{"compound": "bare W(110) versus amorphous SiO2 with 4.1 OH per nm²", "system": "initial uptake of tetrakis(dimethylamido)zirconium after the inhibitor acetic acid (100 Pa; a layer with a one-molecule gap in each cell wherever it stays), precursor at 10 Pa", "method": "transition-state theory on rev-vdW-DF2//r2SCAN+rVV10 (no better than guessing on published processes)", "remark": "this method missed its lab check on sticking probabilities; first steps on ideal surfaces, not a film's selectivity; one patch of a glass that a learned potential made; the slab has a lower form; this approach missed its lab check on selectivity; uptake on SiO2 is rough; uptake on W(110) is rough", "lg of the substrate-to-substrate uptake rate ratio, W(110) divided by SiO2, T = 150 °C": -29.3}